First-principles data

With DFT-r2SCAN, we obtain for a cubic NiSbTe(0 0 1) slab (P2_13) (slab thickness = 6.3 Å) a work function of 4.63 eV. Calculations on As substituting for S (next to 2 Mo and 1 W) in WMo3S4Se4 (Imm2) (12.5% As) with HLE16 (remark: doubtful: the moment doesn't fit the electron count, so bands are partly filled on this k-mesh) yield a net spin moment of the cell of 0.873 μB and a largest spin moment on one atom of 0.274 μB. With DFT-r2SCAN, we obtain for a rhombohedral Zn4CdS2Te3(11-20) slab (R3m) (slab thickness = 4.2 Å) an ionization energy of 5.88 eV. Calculations on a (0 0 1)-oriented surface of cubic manganese fluorotitanate (MnTiF6) (Fm-3m) (slab thickness = 7.9 Å) with HISS (remark: doubtful: it includes the strain energy of another functional's geometry) yield a surface energy of 0.25 J/m2.